Simulation summary

When interstitial O in amorphous In-Zn oxide (In:Zn = 2:1) (at a site where it rests at charge 0 as a peroxide ion, with O bonded to Zn at 2.03 Å, In at 2.18 Å, Zn at 2.44 Å, and O bonded to Zn at 2.09 Å, In at 2.28 Å, In at 2.56 Å) is calculated with DFT-HSE06 (remark: a learned potential made the glass; not checked against measurements, and a related check on crystals missed; one site in one model), the (0/2-) defect level above the top of the valence band is 1.64 eV.
When the bcc Mo(110) / about 10 Å of melt-quenched Ta3SiN2 / bcc Mo(110) junction (the lowest in energy of 3 small samples, listed from the bottom up, close-packed rows parallel) is calculated with r2SCAN + Landauer transport (remark: this method missed its lab check on sharp joins of pure metals; a learned potential made the glass), the specific resistance is 3.78 fΩ m², the average reflection probability R is 81.4 % and the Landauer G/A is 0.2154 ×10¹⁵ S/m².
We ran BEEF-vdW on rescaled rev-vdW-DF2 geometries on W in place of one Pt atom in the top plane of the Pt(111) surface (remark: the same calculation in rev-vdW-DF2 missed its lab check on pure metals) and found that its W-for-Pt substitution energy vs. solid tungsten and platinum is -0.64 eV.
When a Ga atom (bonded to 4 O; 2.39 Å from the defect) at an O vacancy holding two H (charge +2; as one H on metal and a hydroxyl; the missing O was bonded to 2 In and 2 Zn; nearest metals Zn at 1.9 Å, Zn at 2.0 Å, In at 2.3 Å, In at 2.7 Å and Ga at 3.5 Å) in low-density amorphous structure of InGaZnO$_{4}$ at 5.24 grams per cubic centimetre is calculated with HSE06 on r2SCAN geometries (remark: such values missed their lab check; a learned potential made the glass), the C_Q(⁷¹Ga) is 13.8 MHz.
When dissociation of adsorbed SiClF$_{3}$ into SiClF$_{2}$* and F* on Si-terminated CoSi$_{2}$(111) is calculated with rev-vdW-DF2, the d$_{TS}$(Si-F), breaking bond is 1.71 Å, the abs(ν$_{imag}$) at the TS, rigid slab is 146 cm⁻¹, the net charge on the adsorbate at the saddle point (Bader partitioning) is -0.37 e and the ZPE correction to E$_{a}$,fwd is -0.04 eV.
When interstitial H in NbSi2 (P6222) is calculated with RPBE + defect scattering theory (remark: not checked against measurements), the Tr(Δρ$_{0}$)/(3c) (c → 0) is 3.11 μΩ cm per at.%.
We ran CCSD(T)//ωB97X-D3(BJ) on the gas-phase dissociative ionization e⁻ + SeMe(NCO) → Se(NCO) + CH3⁺ + 2 e⁻ (remark: not checked against measurements) and found that its thermodynamic threshold (T = 0 K) is 12.41 eV.
We ran RPBE + Boltzmann transport on Pt$_{2}$CuIn (P4/mmm, No. 123) (remark: the same calculation in r2SCAN missed its lab check) and found that its electron-phonon resistivity at 295 K along [100] is 11.0 μΩ·cm, its phonon-limited electrical resistivity along c at 295 K is 6.39 μΩ·cm and its orientationally averaged phonon-limited resistivity at 295 K is 8.87 μΩ·cm.
When substitutional O at the N site in an amorphous Al$_{2}$O$_{3}$ stack between TiN(001) electrodes (electrode termination layer at interface 1, bonded to 1 Al and 5 Ti atoms, sheet density 8.6×10¹³/cm²) is calculated with DFT-r2SCAN (remark: one site in one model), the shortest interatomic distance from the O atom to a bonded neighbor, Al is 1.82 Å and the net atomic charge of O from Bader analysis is -1.57 e.
We ran PBE0-D3(BJ)//ωB97X-D3(BJ) on gaseous SeF5 (name: selenium pentafluoride) (remark: this method's mean absolute error is over its lab check's limit) and found that its electron affinity (adiabatic) is 5.05 eV.
When WOCl$_{3}$ on Si-terminated tetragonal WSi$_{2}$(112) is calculated with rev-vdW-DF2 (remark: the surface itself rearranges; some starts fell apart, so it may be short-lived), the W–O bond distance in the adsorbate is 2.12 Å.
When the reaction O-TaCl4* + AlMe3 → O-TaMeCl3* + AlMe2Cl (ligand swap with a co-reactant; following O-H* + TaCl5 → O-TaCl4* + HCl; the grafted Ta is bonded to one O and one OH of the surface) on α-cristobalite SiO$_{2}$(101) terminated by 4.9 non-geminal single silanol groups per nm² (surface supercell of 1.63 nm²) is calculated with RPBE//r2SCAN+rVV10 (remark: not checked against measurements), the adsorption energy prior to reaction, negative for binding is -0.21 eV, the ΔE$_{rxn}$ from the separated reactants to the separated products is -0.57 eV, the energy of reaction from isolated reactants to isolated products, at the best site identified is -0.42 eV, the product-complex energy relative to the separated reactants (products adsorbed, not yet desorbed) is -0.60 eV and the desorption energy of the volatile product is 0.03 eV.